[r²SCAN+rVV10] K2CuCl4 (P4/mmm) (remark: not the ground state; doubtful): hole mass (harmonic mean over directions) = 1.808 m_e
[LAK] BiNbO4 (Cmmm): hole mass (harmonic mean over directions) = 0.381 m_e
[DFT-LDA] ordered In₀.₅Ga₀.₅S₀.₅Se₀.₅ (P3m1, #156): hole mass (harmonic mean over directions) = 0.172 m_e
[DFT (PBE)] SnPb₃Te₄ (P4/mmm, #123), -2.4% (001) biaxial strain (remark: doubtful: the gap is so narrow that the bands may be inverted): hole mass (harmonic mean over directions) = 0.068 m_e
[DFT (PBEsol)] Ba3ZrTi2O9 (Pmm2), at 10 GPa (remark: doubtful): hole mass (harmonic mean over directions) = 1.218 m_e
[DFT (PBEsol)] aluminum orthotantalate (Cm, #8), in the VTaO₄ lattice (remark: doubtful): hole mass (harmonic mean over directions) = 1.265 m_e
[DFT (PBE)] ordered Sc₀.₃₇₅Ga₀.₂₅Al₀.₃₇₅N (P3m1, #156): hole mass (harmonic mean over directions) = 0.645 m_e
[DFT (PBEsol)] ZnNa₂Br₄ (Pnma, #62), -1.6% (001) biaxial strain: hole mass (harmonic mean over directions) = 1.112 m_e, energy relative to the unstrained cell = 1.347 meV/atom, mean in-plane stress, positive in tension = -0.360 GPa
[DFT-LDA] MgAgCsSe₂ (P4̄m2, #115) (remark: doubtful): hole mass (harmonic mean over directions) = 1.427 m_e
[r²SCAN+rVV10] VLiK₂S₄ (Fddd, #70), +1% (001) biaxial strain: hole mass (harmonic mean over directions) = 1.716 m_e
[PBE+D3] ZnCa₅O₆ (P6̄m2, #187), +3% (0001) biaxial strain: hole mass (harmonic mean over directions) = 3.142 m_e
[DFT (PBE)] Ag₃Na₃Tl₂Se₄ (Cm, #8), in the K₂Na₃Ag₃Se₄ lattice (remark: doubtful): hole mass (harmonic mean over directions) = 1.141 m_e
[DFT (PBE)] SnSrLi₂S₄ (I4̄2m, #121), +1.2% uniaxial strain parallel to [100]: hole mass (harmonic mean over directions) = 0.873 m_e, energy relative to the unstrained cell = 0.580 meV/atom, uniaxial stress, positive in tension = 0.694 GPa
[revTPSS] AgF2H (R-3m) (remark: doubtful): hole mass (harmonic mean over directions) = 6.207 m_e
[PBEsol+U] ZnHgMgTe₃ (Imm2, #44), +2% uniaxial strain parallel to [010]: hole mass (harmonic mean over directions) = 0.165 m_e
[r2SCAN meta-GGA] CdLiF₃ (Pm3̄m, #221) (remark: doubtful): hole mass (harmonic mean over directions) = 0.971 m_e
[r²SCAN+D3(BJ)-ATM] ordered In₀.₅Ga₀.₅S (P6̄m2, #187): hole mass (harmonic mean over directions) = 0.523 m_e
[DFT (PBEsol)] ScLuSi₂O₇ (C2, #5), (010)-plane biaxial strain: +1.6%, cell clamped out of plane (remark: doubtful): hole mass (harmonic mean over directions) = 2.696 m_e
[DFT (PBEsol)] Zn₂Cd₄S₃Se₃ (P3m1, #156), [112̄0]–[0001] shear strain: +4.5%: hole mass (harmonic mean over directions) = 0.385 m_e, energy relative to the unstrained cell = 2.559 meV/atom, shear stress = 0.738 GPa
[DFT (PBE)] Ge2SbScTe5 (P3m1): hole mass (harmonic mean over directions) = 0.121 m_e
[DFT (PBE)] KF (Fm-3m), at 12 GPa (remark: doubtful): hole mass (harmonic mean over directions) = 2.607 m_e
[DFT (PBEsol)] Ga₂CdGeN₄ (I4̄, #82), (001)-plane biaxial strain: +1.5%, cell clamped out of plane: hole mass (harmonic mean over directions) = 0.264 m_e, energy relative to the unstrained cell = 6.075 meV/atom, mean in-plane stress, positive in tension = 5.337 GPa
[r2SCAN meta-GGA] diindium trioxide (P3₁21, #152), (112̄0)-plane biaxial strain: +1%, cell clamped out of plane (remark: doubtful): hole mass (harmonic mean over directions) = 1.989 m_e
[DFT (PBEsol)] alpha-Zr₂N₂S, (112̄0)-plane biaxial strain: +2.4%, cell clamped out of plane: hole mass (harmonic mean over directions) = 0.424 m_e, energy relative to the unstrained cell = 17.70 meV/atom, mean in-plane stress, positive in tension = 8.109 GPa
[DFT (PBE)] Ca₄KAsO₃ (P6̄m2, #187), -3% (101̄0) biaxial strain: hole mass (harmonic mean over directions) = 2.239 m_e, energy relative to the unstrained cell = 9.039 meV/atom, mean in-plane stress, positive in tension = -1.951 GPa
[DFT-LDA] ordered Mg₀.₂₅Zn₀.₇₅O (P3m1, #156): hole mass (harmonic mean over directions) = 0.752 m_e
[DFT (PBEsol)] GeSi₂O₆ (C222, #21), 6 GPa (remark: doubtful): hole mass (harmonic mean over directions) = 2.588 m_e
[DFT (PBEsol)] ordered CsSnCl₁.₅Br₁.₅ (P4mm, #99), -0.8% (110) biaxial strain: hole mass (harmonic mean over directions) = 0.120 m_e, mean in-plane stress, positive in tension = -0.267 GPa
[r2SCAN meta-GGA] potassium lutetium sulfide (R3̄m, #166), 2 GPa: hole mass (harmonic mean over directions) = 0.516 m_e
[DFT (PBE)] Hf₃GeO₈ (P4̄2m, #111), in the Hf₃ZrO₈ lattice (remark: doubtful): hole mass (harmonic mean over directions) = 3.106 m_e
[PBE+D3(BJ)] ordered InSe₀.₇₅S₀.₂₅ (R3m, #160) (remark: doubtful: the gap is so narrow that the bands may be inverted): hole mass (harmonic mean over directions) = 0.076 m_e
[DFT (PBEsol)] theta-aluminum(III) oxide: hole mass (harmonic mean over directions) = 3.836 m_e